Computed values

NaBaSeF (space group P4/nmm) by LDA (remark: doubtful) => direction-averaged hole mass mh (harmonic mean) 0.876 m₀
CdGaAlSTe3 (space group P1) by TM => direction-averaged hole mass mh (harmonic mean) 0.377 m₀
Mg2HgO3 (space group C2/c) by MVS (remark: doubtful) => direction-averaged hole mass mh (harmonic mean) 0.886 m₀
CuAgZnSiSTe3 (space group P1) by LAK (remark: doubtful) => direction-averaged hole mass mh (harmonic mean) 0.326 m₀
CaAgInSe3 (space group Cm) by r2SCAN (remark: doubtful) => direction-averaged hole mass mh (harmonic mean) 0.793 m₀
AlGa3TiO8 (space group Cm) by LDA => direction-averaged hole mass mh (harmonic mean) 2.979 m₀
Na2CaCl4 (space group Cmmm) by BEEF-vdW => direction-averaged hole mass mh (harmonic mean) 2.151 m₀, isotropic shear modulus μ (Hill approximation) 10.81 GPa, Hill Young's modulus EH 26.90 GPa, VRH Poisson's ratio 0.244, polycrystalline longitudinal elastic wave velocity vl 3.987 km/s
CaMg2S3 (space group Immm) by LDA => direction-averaged hole mass mh (harmonic mean) 0.522 m₀
Na2Mg2PSb (space group P4mm) by PBEsol => direction-averaged hole mass mh (harmonic mean) 0.465 m₀, isotropic shear modulus μ (Hill approximation) 19.55 GPa, Hill Young's modulus EH 49.08 GPa, elastic constant C11 74.87 GPa, elastic constant C12 6.93 GPa
K3NbS4 (space group I-43m) by PBEsol => direction-averaged hole mass mh (harmonic mean) 1.243 m₀
Pb4S2SeTe (space group R3m) by LDA (remark: doubtful: the gap is so narrow that the bands may be inverted) => direction-averaged hole mass mh (harmonic mean) 0.099 m₀
AlB3As2P2 (space group Fmm2) by HISS => direction-averaged hole mass mh (harmonic mean) 0.253 m₀, isotropic shear modulus μ (Hill approximation) 111.9 GPa, Hill Young's modulus EH 264.4 GPa, highest zone-center phonon frequency of the computed cell 745.0 cm⁻¹, enthalpy of mixing ΔH_mix from the P-4m2 end members B2AsP and Al2AsP 203.0 meV atom⁻¹, VRH Poisson's ratio 0.182
CsNa2P (space group Pmmn) by PBEsol => direction-averaged hole mass mh (harmonic mean) 1.175 m₀, isotropic shear modulus μ (Hill approximation) 8.34 GPa, Hill Young's modulus EH 21.33 GPa, VRH Poisson's ratio 0.279, polycrystalline longitudinal elastic wave velocity vl 3.111 km/s
As4O2SeS3 (space group P1) by r2SCAN+D4 => direction-averaged hole mass mh (harmonic mean) 0.626 m₀
Ca2Mg4Te5S (space group C2/m) by PBEsol => direction-averaged hole mass mh (harmonic mean) 0.327 m₀, isotropic shear modulus μ (Hill approximation) 28.79 GPa, Hill Young's modulus EH 72.16 GPa, highest zone-center phonon frequency of the computed cell 286.8 cm⁻¹, enthalpy of mixing ΔH_mix from the P-3m1 end members CaMg2S3 and CaMg2Te3 49.59 meV atom⁻¹, VRH Poisson's ratio 0.253
Ag2ZrSeTe2 (space group Cmc21) by r2SCAN (remark: doubtful) => direction-averaged hole mass mh (harmonic mean) 0.614 m₀
AlSnO3 (space group P-31m) by PBEsol => direction-averaged hole mass mh (harmonic mean) 0.481 m₀, isotropic shear modulus μ (Hill approximation) 46.20 GPa, Hill Young's modulus EH 121.4 GPa, elastic constant C11 235.7 GPa, elastic constant C12 78.17 GPa
Na2InSbI3Br3 (space group P1) by rev-vdW-DF2 => direction-averaged hole mass mh (harmonic mean) 0.422 m₀
BeAl2TeSe3 (space group P1) by r2SCAN (remark: doubtful) => direction-averaged hole mass mh (harmonic mean) 0.802 m₀
CsRb2Ir3Se6 (space group Cm) by r2SCAN-L (remark: doubtful) => direction-averaged hole mass mh (harmonic mean) 0.942 m₀
LiSrSb (space group P4/nmm) by PBEsol (remark: doubtful) => direction-averaged hole mass mh (harmonic mean) 0.263 m₀
GaBP2 (space group P-4m2) by PBEsol (remark: doubtful: the gap is so narrow that the bands may be inverted) => direction-averaged hole mass mh (harmonic mean) 0.238 m₀
B5N4P (space group I-4) by LDA => direction-averaged hole mass mh (harmonic mean) 0.587 m₀
GaB3As3Sb (space group P3m1) by EV93 => direction-averaged hole mass mh (harmonic mean) 0.249 m₀
MgGeN2 (space group P3m1) by LDA (remark: doubtful: the gap is so narrow that the bands may be inverted) => direction-averaged hole mass mh (harmonic mean) 0.403 m₀
Zn3SbI3 (space group Pm) by PBEsol+U => direction-averaged hole mass mh (harmonic mean) 0.239 m₀
Ba4SbTe2Cl (space group I4/mmm) by AM05 => direction-averaged hole mass mh (harmonic mean) 0.368 m₀
AsP5 (space group Cm) by r2SCAN+D3(BJ)-ATM => direction-averaged hole mass mh (harmonic mean) 0.448 m₀
Bi2SO6 (space group C2/c) by AK13 => direction-averaged hole mass mh (harmonic mean) 1.563 m₀
gold(I) nitride (space group Pm-3m) by MN15-L => direction-averaged hole mass mh (harmonic mean) 0.187 m₀
CdZnGeSe4 (space group I-4) by PBEsol (remark: doubtful) => direction-averaged hole mass mh (harmonic mean) 0.242 m₀
Sn2Bi2Te2S3 (space group Cm) by r2SCAN => direction-averaged hole mass mh (harmonic mean) 0.216 m₀, highest zone-center phonon frequency of the computed cell 239.1 cm⁻¹